Relaxed structures from a DFT study of Co substituting for Ni at the Σ5 (310)[001] symmetric tilt grain boundary in fluorite NiSi2

They can include metastable forms and reference structures, such as a clean host or a free molecule. Learned potentials proposed many of the starting structures, and made any amorphous part.

A periodic cell (CoNi55Si112), relaxed in r2SCAN with the first 26 atoms held:
168
Lattice="5.3861 8.5162 0 -5.3861 8.5162 0 0 0 24.5604" pbc="T T T"
Ni -2.555 5.174 0.981
Ni 2.831 5.174 0.981
Si -3.897 9 1.099
Si 1.489 9.001 1.099
Si -1.43 9.138 1.162
Si 3.956 9.138 1.162
Ni 0.074 2.162 1.95
Ni 0.074 10.678 1.95
Ni -0.148 6.167 22.592
Ni -0.148 14.683 22.592
Si -3.992 10.443 22.722
Si 1.394 10.443 22.722
Si -1.388 10.543 22.737
Si 3.998 10.544 22.737
Si -1.474 4.523 23.595
Si -1.474 13.039 23.595
Si 1.407 4.787 23.678
Ni -2.56 8.873 23.684
Ni 2.826 8.874 23.684
Si 1.407 13.303 23.678
Ni -4.142 7.049 24.383
Si -1.248 7.027 24.362
Ni 1.244 7.049 24.383
Si 4.138 7.027 24.362
Si 0.133 2.947 24.469
Si 0.133 11.463 24.469
Si -3.95 6.646 2.029
Si 1.434 6.647 2.031
Si -1.296 6.662 2.142
Si 4.089 6.661 2.139
Si -1.29 3.993 2.635
Si 1.469 3.998 2.641
Si -1.292 12.506 2.631
Si 1.47 12.51 2.638
Ni -2.606 8.312 3.022
Ni 2.78 8.312 3.021
Ni 0.089 14.228 3.644
Ni 0.087 5.719 3.656
Si -3.971 10.015 3.69
Si -1.244 10.019 3.716
Si 1.415 10.016 3.688
Si 4.141 10.018 3.718
Ni -2.61 11.723 4.502
Ni 2.776 11.722 4.505
Si -3.981 7.411 4.582
Si -1.241 7.436 4.633
Si 1.409 7.417 4.591
Si 4.151 7.43 4.621
Si -1.273 4.881 5.33
Si 1.439 4.877 5.329
Si -1.266 13.389 5.32
Si 1.435 13.389 5.321
Ni 0.102 0.614 5.431
Ni 0.103 9.138 5.426
Si -1.27 2.314 6.207
Si 1.457 2.317 6.208
Si -1.272 10.827 6.207
Si 1.462 10.824 6.216
Ni -2.629 6.558 6.261
Ni 2.777 6.555 6.255
Ni 0.084 4.016 6.988
Ni 0.086 12.531 6.995
Si -3.952 8.267 7.114
Si -1.25 8.261 7.124
Si 1.419 8.253 7.121
Si 4.122 8.263 7.109
Si -1.248 5.699 7.918
Si 1.395 5.711 7.914
Ni 2.812 9.949 7.926
Ni -2.584 9.959 7.919
Si -1.263 14.197 7.911
Si 1.412 14.204 7.917
Si -1.239 3.168 8.71
Si 1.444 3.165 8.682
Si -1.242 11.672 8.717
Si 1.447 11.662 8.689
Co 0.054 7.387 8.757
Ni 0.051 15.905 8.772
Ni -2.608 4.809 9.557
Ni 2.782 4.815 9.554
Si -3.952 9.087 9.594
Si 1.406 9.067 9.589
Si -1.275 9.107 9.777
Si 4.08 9.123 9.801
Ni 0.157 2.348 10.309
Ni 0.157 10.868 10.315
Si 1.377 6.508 10.432
Si -1.358 6.593 10.411
Si 3.994 6.589 10.439
Si -3.976 6.491 10.453
Si 1.481 4.006 11.306
Si 1.483 12.514 11.31
Si -1.393 3.739 11.392
Ni -2.804 8.157 11.397
Ni 2.576 8.155 11.407
Si -1.395 12.251 11.393
Si -4.114 10.012 12.071
Ni -1.229 9.983 12.099
Si 1.283 10.009 12.065
Ni 4.147 9.991 12.1
Si -0.121 5.577 12.185
Si -0.119 14.094 12.184
Ni -2.82 11.862 13.254
Ni 2.569 11.861 13.256
Si -3.943 7.894 13.43
Si 1.438 7.893 13.436
Si -1.474 8.032 13.372
Si 3.909 8.035 13.378
Ni -0.064 6.353 14.232
Ni -0.062 14.873 14.228
Si -1.424 10.388 14.303
Si 3.962 10.388 14.309
Si -4.084 10.374 14.412
Si 1.3 10.37 14.408
Si -1.461 4.521 14.917
Si 1.303 4.526 14.908
Si -1.46 13.038 14.914
Si 1.302 13.042 14.906
Ni -2.772 8.724 15.294
Ni 2.612 8.724 15.297
Ni -0.077 2.798 15.931
Ni -0.077 11.314 15.928
Si -4.132 7.017 15.993
Si -1.407 7.02 15.966
Si 1.254 7.016 15.995
Si 3.98 7.02 15.964
Ni -2.769 5.312 16.781
Ni 2.62 5.312 16.78
Si -4.136 9.601 16.902
Si -1.401 9.62 16.86
Si 1.249 9.602 16.903
Si 3.985 9.62 16.862
Si -1.427 3.645 17.599
Si 1.279 3.642 17.6
Si -1.426 12.16 17.598
Si 1.278 12.158 17.599
Ni -0.095 7.899 17.711
Ni -0.094 16.415 17.71
Si -1.453 6.201 18.488
Si 1.282 6.202 18.483
Ni -2.755 10.476 18.543
Ni 2.63 10.477 18.544
Si -1.452 14.717 18.488
Si 1.281 14.718 18.483
Ni -0.076 4.501 19.272
Ni -0.077 13.016 19.273
Si -4.118 8.768 19.385
Si -1.42 8.769 19.393
Si 1.268 8.769 19.385
Si 3.967 8.77 19.392
Si -1.398 2.829 20.194
Si 1.271 2.837 20.19
Ni -2.802 7.083 20.204
Ni 2.585 7.084 20.204
Si -1.398 11.344 20.194
Si 1.27 11.353 20.191
Si -1.439 5.364 20.966
Si 1.25 5.356 20.993
Si -1.439 13.88 20.966
Si 1.25 13.872 20.993
Ni -0.038 1.13 21.052
Ni -0.039 9.646 21.052
Ni -2.772 12.22 21.837
Ni 2.614 12.22 21.837
Si -1.416 7.946 21.876
Si 3.971 7.946 21.876
Si -4.077 7.908 22.083
Si 1.31 7.908 22.083

A periodic cell (CoNi55Si112), relaxed in r2SCAN with the first 26 atoms held:
168
Lattice="5.3861 8.5162 0 -5.3861 8.5162 0 0 0 24.5604" pbc="T T T"
Ni -2.555 5.174 0.981
Ni 2.831 5.174 0.981
Si -3.897 9 1.099
Si 1.489 9.001 1.099
Si -1.43 9.138 1.162
Si 3.956 9.138 1.162
Ni 0.074 2.162 1.95
Ni 0.074 10.678 1.95
Ni -0.148 6.167 22.592
Ni -0.148 14.683 22.592
Si -3.992 10.443 22.722
Si 1.394 10.443 22.722
Si -1.388 10.543 22.737
Si 3.998 10.544 22.737
Si -1.474 4.523 23.595
Si -1.474 13.039 23.595
Si 1.407 4.787 23.678
Ni -2.56 8.873 23.684
Ni 2.826 8.874 23.684
Si 1.407 13.303 23.678
Ni -4.142 7.049 24.383
Si -1.248 7.027 24.362
Ni 1.244 7.049 24.383
Si 4.138 7.027 24.362
Si 0.133 2.947 24.469
Si 0.133 11.463 24.469
Si -3.95 6.647 2.03
Si 1.436 6.647 2.031
Si -1.296 6.661 2.14
Si 4.09 6.661 2.14
Si -1.29 3.991 2.632
Si 1.47 3.996 2.64
Si -1.291 12.507 2.632
Si 1.47 12.512 2.64
Ni -2.604 8.312 3.023
Ni 2.782 8.312 3.023
Ni 0.088 5.718 3.654
Si -3.971 10.015 3.691
Si -1.243 10.018 3.719
Si 1.415 10.015 3.69
Si 4.144 10.017 3.719
Ni 0.088 14.234 3.653
Ni -2.609 11.722 4.504
Ni 2.778 11.722 4.504
Si -3.976 7.413 4.587
Si -1.24 7.432 4.628
Si 1.41 7.413 4.586
Si 4.147 7.433 4.628
Si -1.269 4.875 5.326
Si 1.437 4.872 5.324
Si -1.269 13.391 5.325
Si 1.438 13.389 5.323
Ni 0.104 0.616 5.437
Ni 0.104 9.133 5.435
Si -1.271 2.313 6.209
Si 1.464 2.313 6.215
Si -1.271 10.829 6.208
Si 1.464 10.829 6.214
Ni -2.621 6.556 6.269
Ni 2.765 6.557 6.269
Ni 0.087 4.015 6.998
Ni 0.087 12.531 6.996
Si -3.957 8.261 7.12
Si -1.257 8.262 7.112
Si 1.429 8.262 7.119
Si 4.13 8.261 7.114
Si -1.26 5.677 7.917
Si 1.408 5.686 7.921
Ni -2.574 9.945 7.929
Ni 2.812 9.944 7.929
Si -1.259 14.193 7.915
Si 1.408 14.202 7.92
Si 1.451 3.147 8.692
Si -1.241 3.155 8.72
Si -1.239 11.671 8.719
Si 1.45 11.665 8.69
Ni 0.049 7.384 8.779
Ni 0.05 15.896 8.781
Ni -2.606 4.809 9.56
Ni 2.785 4.809 9.56
Si -3.956 9.079 9.603
Si 1.429 9.081 9.604
Si -1.298 9.119 9.812
Si 4.088 9.114 9.809
Ni 0.158 2.34 10.315
Ni 0.16 10.863 10.316
Si -1.388 6.583 10.447
Si -3.994 6.481 10.471
Si 1.4 6.484 10.461
Si 4.007 6.575 10.456
Si 1.485 3.983 11.314
Si 1.477 12.514 11.322
Si -1.395 3.723 11.399
Ni 2.577 8.148 11.411
Ni -2.815 8.151 11.414
Si -1.386 12.254 11.405
Si -4.132 9.987 12.089
Ni -1.227 9.983 12.108
Si 1.271 10.005 12.082
Ni 4.159 9.97 12.11
Si -0.117 5.565 12.19
Si -0.119 14.096 12.234
Ni -2.822 11.853 13.255
Ni 2.575 11.854 13.256
Si 1.445 7.891 13.443
Si -1.479 8.036 13.385
Si 3.924 7.996 13.394
Si -3.951 7.852 13.456
Ni -0.063 6.348 14.232
Si -1.422 10.399 14.312
Si 3.961 10.376 14.31
Co -0.059 14.87 14.262
Si -4.076 10.366 14.421
Si 1.304 10.387 14.419
Si -1.467 4.517 14.917
Si 1.312 4.522 14.908
Si -1.446 13.066 14.907
Si 1.293 13.067 14.898
Ni -2.761 8.727 15.301
Ni 2.603 8.728 15.301
Ni -0.076 2.797 15.928
Ni -0.077 11.318 15.933
Si -4.139 7.015 15.988
Si -1.407 7.018 15.967
Si 1.256 7.015 15.996
Si 3.988 7.018 15.955
Ni -2.758 5.312 16.784
Ni 2.61 5.312 16.784
Si -4.134 9.595 16.903
Si -1.394 9.622 16.865
Si 1.244 9.603 16.906
Si 3.985 9.614 16.86
Si -1.422 3.643 17.599
Si 1.276 3.64 17.601
Si -1.426 12.168 17.592
Si 1.279 12.165 17.593
Ni -0.094 7.896 17.714
Ni -0.095 16.423 17.721
Si -1.449 6.198 18.491
Si 1.278 6.199 18.486
Ni -2.754 10.479 18.542
Ni 2.63 10.48 18.541
Si -1.452 14.72 18.479
Si 1.281 14.721 18.474
Ni -0.076 4.496 19.279
Ni -0.076 13.019 19.27
Si -4.118 8.772 19.39
Si -1.421 8.77 19.391
Si 1.27 8.769 19.384
Si 3.965 8.773 19.397
Si -1.4 2.827 20.195
Si 1.272 2.835 20.192
Ni -2.802 7.084 20.202
Ni 2.586 7.083 20.202
Si -1.397 11.346 20.192
Si 1.27 11.355 20.189
Si -1.441 5.364 20.966
Si 1.252 5.356 20.994
Si -1.438 13.881 20.964
Si 1.249 13.873 20.991
Ni -0.038 1.132 21.057
Ni -0.038 9.646 21.051
Ni -2.77 12.219 21.838
Ni 2.612 12.22 21.838
Si -1.416 7.946 21.875
Si 3.971 7.945 21.875
Si -4.077 7.908 22.082
Si 1.309 7.909 22.082

A periodic cell (CoNi55Si112), relaxed in r2SCAN with the first 26 atoms held:
168
Lattice="5.3861 8.5162 0 -5.3861 8.5162 0 0 0 24.5604" pbc="T T T"
Ni -2.555 5.174 0.981
Ni 2.831 5.174 0.981
Si -3.897 9 1.099
Si 1.489 9.001 1.099
Si -1.43 9.138 1.162
Si 3.956 9.138 1.162
Ni 0.074 2.162 1.95
Ni 0.074 10.678 1.95
Ni -0.148 6.167 22.592
Ni -0.148 14.683 22.592
Si -3.992 10.443 22.722
Si 1.394 10.443 22.722
Si -1.388 10.543 22.737
Si 3.998 10.544 22.737
Si -1.474 4.523 23.595
Si -1.474 13.039 23.595
Si 1.407 4.787 23.678
Ni -2.56 8.873 23.684
Ni 2.826 8.874 23.684
Si 1.407 13.303 23.678
Ni -4.142 7.049 24.383
Si -1.248 7.027 24.362
Ni 1.244 7.049 24.383
Si 4.138 7.027 24.362
Si 0.133 2.947 24.469
Si 0.133 11.463 24.469
Si -3.95 6.648 2.03
Si 1.436 6.648 2.03
Si -1.297 6.662 2.14
Si 4.089 6.662 2.14
Si -1.29 3.992 2.631
Si 1.47 3.997 2.639
Si -1.29 12.508 2.632
Si 1.47 12.513 2.639
Ni -2.604 8.313 3.022
Ni 2.782 8.313 3.022
Ni 0.087 5.719 3.652
Si -3.971 10.016 3.69
Si -1.243 10.019 3.718
Si 1.415 10.016 3.69
Si 4.144 10.019 3.718
Ni 0.088 14.236 3.651
Ni -2.608 11.724 4.504
Ni 2.778 11.724 4.503
Si -3.977 7.415 4.586
Si -1.239 7.435 4.628
Si 1.409 7.416 4.585
Si 4.148 7.435 4.627
Si -1.27 4.878 5.324
Si 1.437 4.876 5.322
Si -1.269 13.394 5.323
Si 1.438 13.392 5.322
Ni 0.105 0.619 5.435
Ni 0.104 9.135 5.436
Si -1.27 2.316 6.207
Si 1.464 2.316 6.214
Si -1.271 10.832 6.208
Si 1.464 10.832 6.213
Ni -2.621 6.56 6.268
Ni 2.766 6.56 6.266
Ni 0.087 4.018 6.994
Ni 0.088 12.535 6.994
Si -3.957 8.266 7.12
Si -1.258 8.266 7.113
Si 1.43 8.266 7.117
Si 4.13 8.265 7.111
Si -1.258 5.682 7.915
Si 1.407 5.691 7.916
Ni -2.575 9.948 7.931
Ni 2.813 9.949 7.928
Si -1.258 14.198 7.912
Si 1.408 14.206 7.92
Si -1.238 3.16 8.718
Si 1.449 3.153 8.688
Si -1.24 11.678 8.715
Si 1.452 11.67 8.687
Ni 0.049 7.388 8.778
Ni 0.049 15.903 8.779
Ni -2.603 4.814 9.56
Ni 2.781 4.815 9.555
Si -3.956 9.083 9.608
Si 1.428 9.086 9.6
Si -1.3 9.122 9.814
Si 4.087 9.122 9.808
Ni 0.159 2.346 10.315
Ni 0.16 10.866 10.309
Si -1.386 6.59 10.449
Si 4 6.587 10.447
Si -3.986 6.491 10.463
Si 1.396 6.489 10.461
Si 1.484 3.995 11.312
Si 1.485 12.51 11.315
Si -1.394 3.73 11.403
Ni -2.811 8.154 11.421
Ni 2.57 8.158 11.411
Si -1.394 12.247 11.396
Si -4.119 10.012 12.087
Ni -1.221 9.989 12.109
Si 1.259 10.009 12.083
Ni 4.152 9.987 12.107
Si -0.121 5.571 12.193
Si -0.117 14.086 12.191
Ni -2.814 11.863 13.253
Ni 2.563 11.86 13.265
Si 1.433 7.893 13.445
Si -1.483 8.046 13.408
Si 3.911 8.032 13.384
Si -3.945 7.907 13.47
Ni -0.059 6.347 14.234
Ni -0.072 14.863 14.232
Si -1.444 10.375 14.326
Si 3.964 10.39 14.315
Si -4.062 10.367 14.432
Si 1.296 10.373 14.422
Si -1.463 4.53 14.925
Si 1.307 4.521 14.91
Si -1.464 13.03 14.919
Si 1.301 13.05 14.918
Co -2.776 8.723 15.303
Ni 2.612 8.723 15.302
Ni -0.078 2.806 15.928
Ni -0.077 11.318 15.934
Si -4.12 7.034 15.991
Si -1.419 7.039 15.963
Si 1.249 7.014 16
Si 3.984 7.017 15.97
Ni -2.769 5.31 16.786
Ni 2.618 5.308 16.783
Si -4.119 9.587 16.897
Si -1.419 9.602 16.856
Si 1.242 9.601 16.906
Si 3.994 9.621 16.862
Si -1.427 3.643 17.599
Si 1.278 3.632 17.601
Si -1.427 12.152 17.601
Si 1.279 12.156 17.603
Ni -0.085 7.896 17.72
Ni -0.102 16.414 17.717
Si -1.451 6.202 18.483
Si 1.284 6.198 18.487
Ni 2.631 10.473 18.544
Si -1.454 14.714 18.491
Si 1.279 14.72 18.479
Ni -2.756 10.481 18.556
Ni -0.077 4.499 19.273
Ni -0.076 13.015 19.274
Si -4.119 8.77 19.38
Si -1.419 8.771 19.388
Si 1.272 8.765 19.39
Si 3.963 8.766 19.396
Si -1.398 2.827 20.193
Si 1.27 2.838 20.196
Ni -2.801 7.085 20.201
Ni 2.585 7.079 20.21
Si -1.398 11.345 20.198
Si 1.271 11.352 20.19
Si -1.44 5.365 20.964
Si 1.249 5.354 20.994
Si -1.439 13.878 20.968
Si 1.251 13.874 20.991
Ni -0.039 1.129 21.053
Ni -0.038 9.645 21.052
Ni -2.772 12.22 21.842
Ni 2.614 12.22 21.837
Si -1.416 7.945 21.874
Si 3.971 7.945 21.877
Si -4.076 7.908 22.082
Si 1.309 7.908 22.083

A periodic cell (CoNi55Si112), relaxed in r2SCAN with the first 26 atoms held:
168
Lattice="5.3861 8.5162 0 -5.3861 8.5162 0 0 0 24.5604" pbc="T T T"
Ni -2.555 5.174 0.981
Ni 2.831 5.174 0.981
Si -3.897 9 1.099
Si 1.489 9.001 1.099
Si -1.43 9.138 1.162
Si 3.956 9.138 1.162
Ni 0.074 2.162 1.95
Ni 0.074 10.678 1.95
Ni -0.148 6.167 22.592
Ni -0.148 14.683 22.592
Si -3.992 10.443 22.722
Si 1.394 10.443 22.722
Si -1.388 10.543 22.737
Si 3.998 10.544 22.737
Si -1.474 4.523 23.595
Si -1.474 13.039 23.595
Si 1.407 4.787 23.678
Ni -2.56 8.873 23.684
Ni 2.826 8.874 23.684
Si 1.407 13.303 23.678
Ni -4.142 7.049 24.383
Si -1.248 7.027 24.362
Ni 1.244 7.049 24.383
Si 4.138 7.027 24.362
Si 0.133 2.947 24.469
Si 0.133 11.463 24.469
Si -3.951 6.646 2.03
Si 1.435 6.646 2.03
Si -1.297 6.661 2.14
Si 4.09 6.66 2.14
Si -1.29 3.99 2.631
Si 1.47 3.996 2.641
Si -1.292 12.506 2.634
Si 1.469 12.511 2.639
Ni -2.606 8.312 3.023
Ni 2.781 8.313 3.017
Ni 0.086 5.716 3.652
Si -3.971 10.016 3.692
Si -1.245 10.019 3.719
Si 1.413 10.011 3.689
Si 4.145 10.013 3.717
Ni 0.087 14.232 3.653
Ni -2.61 11.723 4.506
Ni 2.778 11.716 4.496
Si -3.978 7.411 4.586
Si -1.24 7.43 4.627
Si 1.407 7.415 4.58
Si 4.147 7.435 4.622
Si -1.272 4.87 5.321
Si 1.436 4.875 5.33
Si -1.271 13.394 5.331
Si 1.44 13.383 5.318
Ni 0.104 0.615 5.436
Ni 0.101 9.131 5.433
Si -1.273 2.311 6.206
Si 1.462 2.315 6.22
Si -1.272 10.83 6.213
Si 1.464 10.826 6.209
Ni -2.621 6.549 6.264
Ni 2.764 6.564 6.252
Ni 0.08 4.014 6.991
Ni 0.093 12.527 6.986
Si -3.955 8.258 7.115
Si -1.261 8.259 7.107
Si 1.428 8.256 7.116
Si 4.126 8.255 7.112
Si -1.252 5.679 7.914
Si 1.422 5.68 7.923
Ni -2.577 9.939 7.922
Ni 2.809 9.943 7.926
Si -1.274 14.184 7.916
Si 1.399 14.202 7.915
Si -1.24 3.158 8.714
Si 1.458 3.161 8.698
Si -1.253 11.687 8.72
Si 1.446 11.667 8.685
Ni 0.046 7.391 8.773
Ni 0.049 15.901 8.773
Co 2.776 4.81 9.534
Ni -2.607 4.815 9.555
Si -3.964 9.089 9.592
Si 1.43 9.072 9.601
Si -1.299 9.131 9.797
Si 4.084 9.101 9.808
Ni 0.143 2.335 10.311
Ni 0.167 10.858 10.312
Si 1.416 6.468 10.439
Si 3.989 6.545 10.433
Si -1.382 6.589 10.441
Si -3.993 6.491 10.458
Si 1.491 4.003 11.275
Si 1.48 12.51 11.31
Si -1.392 3.734 11.394
Ni 2.578 8.145 11.408
Ni -2.814 8.165 11.399
Si -1.403 12.279 11.352
Si -4.107 10.029 12.07
Ni -1.24 10.002 12.096
Si 1.28 10.009 12.075
Ni 4.143 9.988 12.106
Si -0.11 5.571 12.181
Si -0.108 14.09 12.196
Ni -2.817 11.868 13.242
Ni 2.567 11.861 13.259
Si -3.948 7.904 13.432
Si 1.439 7.892 13.435
Si -1.474 8.044 13.37
Si 3.912 8.032 13.377
Ni -0.067 6.356 14.226
Ni -0.057 14.874 14.235
Si -1.426 10.397 14.303
Si 3.961 10.388 14.31
Si -4.08 10.383 14.411
Si 1.302 10.373 14.415
Si -1.462 4.525 14.916
Si 1.303 4.529 14.9
Si -1.461 13.041 14.911
Si 1.305 13.044 14.91
Ni -2.772 8.73 15.294
Ni 2.612 8.722 15.298
Ni -0.076 2.802 15.929
Ni -0.077 11.318 15.93
Si -4.128 7.021 15.997
Si -1.408 7.023 15.963
Si 1.251 7.016 15.993
Si 3.981 7.021 15.967
Ni -2.767 5.314 16.783
Ni 2.618 5.313 16.778
Si -4.136 9.604 16.902
Si -1.4 9.623 16.86
Si 1.249 9.602 16.903
Si 3.986 9.621 16.861
Si -1.426 3.646 17.599
Si 1.279 3.643 17.6
Si -1.427 12.162 17.598
Si 1.279 12.16 17.6
Ni -0.096 7.901 17.71
Ni -0.094 16.418 17.712
Si -1.452 6.203 18.489
Si 1.28 6.204 18.482
Ni -2.756 10.478 18.543
Ni 2.631 10.478 18.543
Si -1.453 14.719 18.487
Si 1.281 14.72 18.484
Ni -0.076 4.502 19.273
Ni -0.077 13.018 19.273
Si -4.118 8.77 19.386
Si -1.42 8.77 19.392
Si 1.268 8.77 19.384
Si 3.966 8.771 19.393
Si -1.398 2.829 20.194
Si 1.27 2.838 20.191
Ni -2.802 7.085 20.205
Ni 2.584 7.084 20.202
Si -1.398 11.345 20.194
Si 1.27 11.354 20.19
Si -1.44 5.365 20.966
Si 1.251 5.357 20.993
Si -1.44 13.881 20.966
Si 1.25 13.873 20.993
Ni -0.038 1.131 21.053
Ni -0.038 9.646 21.052
Ni -2.772 12.22 21.837
Ni 2.614 12.22 21.837
Si -1.415 7.946 21.876
Si 3.971 7.946 21.875
Si -4.077 7.909 22.083
Si 1.309 7.909 22.083

A periodic cell (CoNi55Si112), relaxed in r2SCAN with the first 26 atoms held:
168
Lattice="5.3861 8.5162 0 -5.3861 8.5162 0 0 0 24.5604" pbc="T T T"
Ni -2.555 5.174 0.981
Ni 2.831 5.174 0.981
Si -3.897 9 1.099
Si 1.489 9.001 1.099
Si -1.43 9.138 1.162
Si 3.956 9.138 1.162
Ni 0.074 2.162 1.95
Ni 0.074 10.678 1.95
Ni -0.148 6.167 22.592
Ni -0.148 14.683 22.592
Si -3.992 10.443 22.722
Si 1.394 10.443 22.722
Si -1.388 10.543 22.737
Si 3.998 10.544 22.737
Si -1.474 4.523 23.595
Si -1.474 13.039 23.595
Si 1.407 4.787 23.678
Ni -2.56 8.873 23.684
Ni 2.826 8.874 23.684
Si 1.407 13.303 23.678
Ni -4.142 7.049 24.383
Si -1.248 7.027 24.362
Ni 1.244 7.049 24.383
Si 4.138 7.027 24.362
Si 0.133 2.947 24.469
Si 0.133 11.463 24.469
Si -3.951 6.647 2.03
Si 1.437 6.648 2.029
Si -1.297 6.663 2.139
Si 4.092 6.66 2.14
Si -1.29 3.991 2.631
Si 1.47 3.995 2.639
Si -1.289 12.507 2.632
Si 1.47 12.512 2.639
Ni -2.607 8.312 3.021
Ni 2.785 8.312 3.021
Ni 0.088 5.718 3.646
Si -3.971 10.016 3.691
Si -1.244 10.016 3.716
Si 1.417 10.014 3.688
Si 4.145 10.018 3.72
Ni 0.089 14.233 3.654
Ni -2.607 11.722 4.502
Ni 2.779 11.722 4.502
Si -3.976 7.415 4.587
Si -1.24 7.43 4.623
Si 1.412 7.41 4.582
Si 4.149 7.435 4.628
Si -1.267 4.876 5.319
Si 1.438 4.874 5.317
Si -1.269 13.391 5.325
Si 1.44 13.389 5.324
Ni 0.106 0.619 5.436
Ni 0.105 9.127 5.425
Si -1.27 2.317 6.213
Si -3.919 10.832 6.22
Si -1.265 10.827 6.202
Si 1.46 10.827 6.207
Ni -2.617 6.556 6.265
Ni 2.767 6.557 6.265
Ni 0.089 4.021 6.985
Ni 0.089 12.527 6.992
Si -3.951 8.267 7.12
Si -1.251 8.259 7.108
Si 1.427 8.261 7.113
Si 4.128 8.266 7.113
Si -1.254 5.673 7.915
Si 1.41 5.682 7.918
Ni -2.561 9.946 7.919
Ni 2.8 9.947 7.916
Si -1.253 14.194 7.909
Si 1.407 14.202 7.912
Si -1.224 3.149 8.725
Si 1.441 3.141 8.7
Si -1.243 11.676 8.717
Si 1.457 11.668 8.689
Ni 0.054 7.385 8.776
Ni 0.054 15.899 8.767
Ni -2.605 4.818 9.553
Ni 2.789 4.819 9.555
Si -3.968 9.105 9.596
Si 1.433 9.086 9.597
Si -1.301 9.121 9.804
Si 4.104 9.138 9.797
Co 0.156 2.336 10.297
Ni 0.16 10.866 10.312
Si -1.379 6.58 10.444
Si 4.007 6.597 10.439
Si -3.986 6.496 10.451
Si 1.398 6.48 10.463
Si 1.456 3.967 11.284
Si 1.503 12.509 11.31
Si -1.359 3.714 11.382
Ni -2.806 8.153 11.406
Ni 2.574 8.155 11.403
Si -1.408 12.248 11.395
Si -4.13 10.012 12.054
Ni -1.225 9.987 12.105
Si 1.27 10.01 12.078
Ni 4.16 9.973 12.126
Si -0.113 5.568 12.196
Si -0.115 14.079 12.183
Ni -2.829 11.861 13.252
Ni 2.577 11.865 13.259
Si -3.953 7.899 13.429
Si 1.438 7.894 13.437
Si -1.478 8.035 13.378
Si 3.907 8.026 13.381
Ni -0.064 6.358 14.235
Ni -0.064 14.865 14.228
Si -1.432 10.393 14.307
Si 3.959 10.388 14.317
Si -4.095 10.372 14.402
Si 1.305 10.379 14.415
Si -1.46 4.523 14.919
Si 1.3 4.527 14.908
Si -1.466 13.036 14.913
Si 1.303 13.042 14.907
Ni -2.78 8.725 15.293
Ni 2.611 8.723 15.301
Ni -0.076 2.801 15.935
Ni -0.08 11.315 15.931
Si -4.134 7.015 15.992
Si -1.411 7.023 15.966
Si 1.252 7.017 15.998
Si 3.98 7.019 15.964
Ni -2.769 5.313 16.782
Ni 2.618 5.313 16.781
Si -4.137 9.603 16.902
Si -1.405 9.619 16.859
Si 1.246 9.601 16.904
Si 3.985 9.621 16.863
Si -1.427 3.646 17.6
Si 1.279 3.643 17.602
Si -1.427 12.161 17.599
Si 1.277 12.158 17.6
Ni -0.099 7.9 17.712
Ni -0.095 16.415 17.709
Si -1.455 6.202 18.49
Si 1.279 6.203 18.483
Ni -2.756 10.477 18.544
Ni 2.629 10.477 18.543
Si -1.453 14.718 18.488
Si 1.28 14.719 18.484
Ni -0.077 4.502 19.274
Ni -0.077 13.017 19.273
Si -4.119 8.769 19.384
Si -1.422 8.77 19.394
Si 1.266 8.769 19.385
Si 3.965 8.77 19.392
Si -1.399 2.829 20.194
Si 1.27 2.837 20.191
Ni -2.803 7.084 20.205
Ni 2.584 7.084 20.203
Si -1.398 11.344 20.194
Si 1.27 11.354 20.191
Si -1.441 5.365 20.967
Si 1.25 5.356 20.994
Si -1.44 13.881 20.966
Si 1.25 13.872 20.993
Ni -0.039 1.13 21.051
Ni -0.039 9.646 21.053
Ni -2.772 12.22 21.837
Ni 2.614 12.22 21.838
Si -1.416 7.946 21.876
Si 3.97 7.946 21.876
Si -4.077 7.909 22.083
Si 1.309 7.909 22.083
